{"compound": "Cu8O7", "space_group": "Cm", "method": "r²SCAN", "mean vibrational frequency [cm⁻¹]": 312, "Debye characteristic temperature from the first moment of the phonon spectrum [K]": 599, "width of the largest phonon bandgap [cm⁻¹]": 9, "ZPE [meV per atom]": 58.1, "constant-volume specific heat capacity at 298 K [J g⁻¹ K⁻¹]": 0.484}
{"compound": "BaGa2Se4", "space_group": "I422", "method": "r2SCAN+rVV10", "mean vibrational wavenumber of the Ba sublattice [cm⁻¹]": 80, "mean vibrational wavenumber of the Ga sublattice [cm⁻¹]": 179, "mean vibrational wavenumber of the Se sublattice [cm⁻¹]": 140}
{"compound": "Ba6Ni5O15", "space_group": "R32", "method": "r2SCAN+U", "mean vibrational wavenumber of the Ba sublattice [cm⁻¹]": 106, "mean vibrational wavenumber of the Ni sublattice [cm⁻¹]": 320, "mean vibrational wavenumber of the O sublattice [cm⁻¹]": 410}
{"compound": "CuGePS", "space_group": "R3m", "method": "r²SCAN", "mean vibrational wavenumber of the Cu sublattice [cm⁻¹]": 136, "mean vibrational wavenumber of the Ge sublattice [cm⁻¹]": 193, "mean vibrational wavenumber of the P sublattice [cm⁻¹]": 309, "mean vibrational wavenumber of the S sublattice [cm⁻¹]": 283}
{"compound": "CrSb3(PO4)6", "space_group": "R3", "method": "r2SCAN+U", "mean vibrational wavenumber of the Cr sublattice [cm⁻¹]": 324, "mean vibrational wavenumber of the Sb sublattice [cm⁻¹]": 248, "mean vibrational wavenumber of the P sublattice [cm⁻¹]": 653, "mean vibrational wavenumber of the O sublattice [cm⁻¹]": 525}
{"compound": "FeAs4", "space_group": "C2/m", "method": "r²SCAN", "mean vibrational wavenumber of the Fe sublattice [cm⁻¹]": 262, "mean vibrational wavenumber of the As sublattice [cm⁻¹]": 193}
{"compound": "rhombohedral PrZnPO", "method": "r²SCAN", "mean vibrational wavenumber of the Pr sublattice [cm⁻¹]": 137, "mean vibrational wavenumber of the Zn sublattice [cm⁻¹]": 137, "mean vibrational wavenumber of the P sublattice [cm⁻¹]": 272, "mean vibrational wavenumber of the O sublattice [cm⁻¹]": 376}
{"compound": "C11b molybdenum digermanide", "method": "r²SCAN", "mean vibrational wavenumber of the Mo sublattice [cm⁻¹]": 195, "mean vibrational wavenumber of the Ge sublattice [cm⁻¹]": 185}
{"compound": "FeB4O7", "space_group": "P2_1/m", "method": "r2SCAN+U", "mean vibrational wavenumber of the Fe sublattice [cm⁻¹]": 204, "mean vibrational wavenumber of the B sublattice [cm⁻¹]": 835, "mean vibrational wavenumber of the O sublattice [cm⁻¹]": 609}
{"compound": "Cu2HgSnTe2Se2", "space_group": "C2", "method": "r2SCAN+rVV10", "mean vibrational frequency [cm⁻¹]": 120, "Debye characteristic temperature from the first moment of the phonon spectrum [K]": 230, "width of the largest phonon bandgap [cm⁻¹]": 9, "ZPE [meV per atom]": 22.3, "constant-volume specific heat capacity at 298 K [J g⁻¹ K⁻¹]": 0.224}
{"compound": "YSn2", "space_group": "Cmcm", "method": "r²SCAN", "mean vibrational wavenumber of the Y sublattice [cm⁻¹]": 132, "mean vibrational wavenumber of the Sn sublattice [cm⁻¹]": 101}
{"compound": "wurtzite magnesium telluride", "method": "r2SCAN+rVV10", "mean vibrational wavenumber of the Mg sublattice [cm⁻¹]": 226, "mean vibrational wavenumber of the Te sublattice [cm⁻¹]": 93}
{"compound": "MgTiIr2", "space_group": "Fm-3m", "method": "r²SCAN", "mean vibrational wavenumber of the Mg sublattice [cm⁻¹]": 338, "mean vibrational wavenumber of the Ti sublattice [cm⁻¹]": 258, "mean vibrational wavenumber of the Ir sublattice [cm⁻¹]": 134}
{"compound": "rock-salt europium(II) telluride", "space_group": "Fm-3m", "method": "r2SCAN+rVV10", "mean vibrational frequency [cm⁻¹]": 90, "Debye characteristic temperature from the first moment of the phonon spectrum [K]": 173, "width of the largest phonon bandgap [cm⁻¹]": 0, "ZPE [meV per atom]": 16.8, "constant-volume specific heat capacity at 298 K [J g⁻¹ K⁻¹]": 0.175, "expt.": "Debye temperature = 134 K (NaCl type, 298 K, diffraction, X-ray Debye-Waller factors)"}
{"compound": "CsFe2Se3", "space_group": "Cmcm", "method": "r2SCAN+rVV10", "mean vibrational wavenumber of the Cs sublattice [cm⁻¹]": 56, "mean vibrational wavenumber of the Fe sublattice [cm⁻¹]": 206, "mean vibrational wavenumber of the Se sublattice [cm⁻¹]": 138}
{"compound": "Ca3GaP3", "space_group": "Cmce", "method": "r²SCAN", "mean vibrational wavenumber of the Ca sublattice [cm⁻¹]": 165, "mean vibrational wavenumber of the Ga sublattice [cm⁻¹]": 178, "mean vibrational wavenumber of the P sublattice [cm⁻¹]": 231}
{"compound": "PtBe5", "space_group": "F-43m", "method": "r²SCAN", "mean vibrational frequency [cm⁻¹]": 455, "Debye characteristic temperature from the first moment of the phonon spectrum [K]": 874, "width of the largest phonon bandgap [cm⁻¹]": 131, "ZPE [meV per atom]": 84.7, "constant-volume specific heat capacity at 298 K [J g⁻¹ K⁻¹]": 0.418}
{"compound": "Cr4GeSe8", "space_group": "F-43m", "method": "r²SCAN", "mean vibrational frequency [cm⁻¹]": 173, "Debye characteristic temperature from the first moment of the phonon spectrum [K]": 333, "width of the largest phonon bandgap [cm⁻¹]": 33, "ZPE [meV per atom]": 32.3, "constant-volume specific heat capacity at 298 K [J g⁻¹ K⁻¹]": 0.333}
{"compound": "Mg3BN3 (magnesium boron nitride)", "space_group": "P6_3/m", "method": "r²SCAN", "mean vibrational wavenumber of the Mg sublattice [cm⁻¹]": 321, "mean vibrational wavenumber of the B sublattice [cm⁻¹]": 768, "mean vibrational wavenumber of the N sublattice [cm⁻¹]": 564}
{"compound": "CrVO4-type thallium(III) phosphate", "method": "r²SCAN", "mean vibrational wavenumber of the Tl sublattice [cm⁻¹]": 106, "mean vibrational wavenumber of the P sublattice [cm⁻¹]": 623, "mean vibrational wavenumber of the O sublattice [cm⁻¹]": 486}
{"compound": "Sr5Ir3O12", "space_group": "P-62m", "method": "r²SCAN", "mean vibrational frequency [cm⁻¹]": 319, "Debye characteristic temperature from the first moment of the phonon spectrum [K]": 612, "width of the largest phonon bandgap [cm⁻¹]": 40, "ZPE [meV per atom]": 59.3, "constant-volume specific heat capacity at 298 K [J g⁻¹ K⁻¹]": 0.331}
{"compound": "Ba2AlRuO6", "space_group": "Fm-3m", "method": "r²SCAN", "mean vibrational wavenumber of the Ba sublattice [cm⁻¹]": 131, "mean vibrational wavenumber of the Al sublattice [cm⁻¹]": 315, "mean vibrational wavenumber of the Ru sublattice [cm⁻¹]": 264, "mean vibrational wavenumber of the O sublattice [cm⁻¹]": 402}
{"compound": "double perovskite Sr2YOsO6", "method": "r²SCAN", "mean vibrational wavenumber of the Sr sublattice [cm⁻¹]": 125, "mean vibrational wavenumber of the Y sublattice [cm⁻¹]": 211, "mean vibrational wavenumber of the Os sublattice [cm⁻¹]": 199, "mean vibrational wavenumber of the O sublattice [cm⁻¹]": 402}
{"compound": "Mn2HfTe4", "space_group": "C2/m", "method": "r2SCAN+rVV10", "mean vibrational frequency [cm⁻¹]": 111, "Debye characteristic temperature from the first moment of the phonon spectrum [K]": 212, "width of the largest phonon bandgap [cm⁻¹]": 0, "ZPE [meV per atom]": 20.6, "constant-volume specific heat capacity at 298 K [J g⁻¹ K⁻¹]": 0.213}